Computed values

compound & space group & case & method & result \\
\hline
KAgBr2 & P-3m1 & - & DFT (r2SCAN) & a 4.292 angstrom; lattice parameter c 7.355 angstrom; crystal density 4.342 g/cm^3; mean nearest-neighbour distance 3.013 angstrom \\
W3ReS8 & Pmm2 & -1.2% axial strain in the [001] direction & PBE+D3(BJ) & a 3.153 angstrom; lattice parameter b 12.12 angstrom; lattice parameter c 5.393 angstrom; crystal density 8.008 g/cm^3; mean nearest-neighbour distance 2.393 angstrom; shortest center-to-vertex distance in the S coordination polyhedron 2.369 angstrom \\